First-principles data

At the DFT-HSE06 level, the calcium yttrium telluride CaY2Te4 (space group P2/m, #10) shows an average volume per atom of 34.8 Å3/atom.